Simulation summary

A 2D sheet of InGa3Se3S [Pm, monoclinic] (1 layer) was studied in TASK (remark: doubtful), where its electron affinity equals 3.25 eV.